## B2H6 + chlorinated monoclinic HfO2(-111) system with 2.3 terminal and 6.9 bridging Cl per nm², molecular adsorption, coverage 0.76 nm⁻²
HSE06-D3//r2SCAN+rVV10 results
remark: not checked against measurements
adsorption energy (negative if bound): -0.31 eV

## gas-phase dissociation TeH(SMe)⁺ → TeH + SMe⁺ (rearranged)
ωB97M-V//ωB97X-D3(BJ) results
remark: not checked against measurements
dissociation energy D_0: 1.77 eV

## elementary step Ir(acac)2* + O* → Ir(acac)* + CH3C(O)2CHC(CH3)O* (acac = acetylacetonate) on Ir(100), acac: acetylacetonate
rev-vdW-DF2 results
remark: this method missed its lab check; the saddle is only one stage's, and another may be higher; the barrier may be too low, as DFT didn't follow the whole path; the barrier may be far too high, as the path may not begin at the reactant's lowest pose; DFT didn't follow the whole path; the saddle is mainly another motion than the bond's breaking
activation energy relative to the separately adsorbed reactants: 1.28 eV

## the reaction HCHO* → HCO* + H* on Mo(110) precovered with 1.7 PhEt per nm², 1.75 nm² cell, PhEt: ethylbenzene
optB88-vdW//rev-vdW-DF2 results
remark: not checked against measurements; the search may have missed a lower arrangement of the layer
surface reaction energy ΔE, each adsorbate in its own cell: -0.48 eV

## a-SiO2 surface with OH coverage of 4.1 nm⁻², etch step (*O)2SiCl2 + Cl2(g) → (*O)SiCl3 + *OCl (Cl2 breaking the Si-O back bond; once the site has reacted with 1 HCl), site: Si, initial bonds: O 1.60 Å, O 1.61 Å, Cl 2.03 Å, Cl 2.04 Å, bond broken: 1.61 Å, cell area: 1.45 nm²
HSE06-D3(BJ)//r2SCAN+rVV10 with a CCSD(T) cluster correction results
remark: not checked against measurements; one patch of a glass that a learned potential made; one site of one small amorphous model; the surface is metastable, as it has a lower form
reactant adsorption energy (negative if bound): -0.45 eV
reaction energy from separated reactants to product: 1.08 eV

## the reaction CH3C(C)C(C)CH3* → 2 CH3CC* on Ru/Si-terminated CsCl-type RuSi(110) precovered with 14.4 Si per nm², 0.97 nm² cell
harmonic transition-state theory on r2SCAN+rVV10//rev-vdW-DF2 results
remark: the same calculation in rev-vdW-DF2 missed its lab check on clean surfaces' barriers; the surface itself rearranges; the layer rearranges into a higher form than its reference, and a lower one may exist; the barrier may be too low, as DFT didn't follow the whole path
lg(k_fwd/s⁻¹) at 200 °C: -21.9
lg(k_fwd/s⁻¹) at 300 °C: -15.2
lg(k_fwd/s⁻¹) at 400 °C: -10.4

## amorphous In-Ga-Zn oxide (In:Ga:Zn = 4:1:1), O atom (bonded to 3 In and 1 Ga; 2.87 Å from the defect) at an O vacancy (charge +2; the missing O was bonded to 3 In and 1 Ga; nearest metals Ga at 2.3 Å, In at 2.6 Å, In at 2.6 Å, In at 2.6 Å and Zn at 2.7 Å)
LAK on r2SCAN geometries results
remark: such values missed their lab check; a learned potential made the glass; the sign means little, as η is near 1
nuclear quadrupole coupling constant C_Q of ¹⁷O: -1.56 MHz

## amorphous In-Zn mixed oxide with a molar In-to-Zn ratio of 5:1, O atom (bonded to 3 In; 2.87 Å from the defect) at an O vacancy holding two H (charge +2; as one H on metal and a hydroxyl; the missing O was bonded to 3 In; nearest metals In at 1.9 Å, In at 2.2 Å, In at 2.7 Å, In at 3.1 Å and In at 3.3 Å)
DFT (r2SCAN) results
remark: such values missed their lab check; a learned potential made the glass
nuclear quadrupole coupling constant C_Q of ¹⁷O: 5.83 MHz
asymmetry ηQ of the quadrupole coupling tensor: 0.53